First-principles data

When an adsorbed magnesium cluster of 4 atoms on clean α-Al2O3(0001) (lowest heaped or upright form) is calculated with r2SCAN+rVV10, the shortest intracluster Mg–Mg distance is 2.93 angstrom, the distance to the nearest surface O atom is 1.98 angstrom, the μ_spin(cluster), Hirshfeld is 0.3 μB and the cluster–support adhesion energy, E_adh (gas-phase cluster fixed in the adsorbed geometry as reference, positive for binding) is 6.60 eV.
We ran r2SCAN+rVV10 on a 5-atom Mg cluster on W(110) (lowest heaped or upright form) and found that its shortest intracluster Mg–Mg distance is 2.89 angstrom, its distance to the nearest surface W atom is 2.82 angstrom, its net atomic charge summed over the cluster, Bader method is 4.00 e, its μ_spin(cluster), Hirshfeld is 0.0 μB and its cluster–support adhesion energy, E_adh (gas-phase cluster fixed in the adsorbed geometry as reference, positive for binding) is 9.19 eV.
We ran r2SCAN+rVV10 on Mg_3 cluster supported on a WSe2 monolayer (lowest flat-lying form) and found that its shortest intracluster Mg–Mg distance is 3.07 angstrom, its distance to the nearest surface Se atom is 2.94 angstrom, its net atomic charge summed over the cluster, Bader method is 1.51 e, its μ_spin(cluster), Hirshfeld is 0.0 μB and its cluster–support adhesion energy, E_adh (gas-phase cluster fixed in the adsorbed geometry as reference, positive for binding) is 1.27 eV.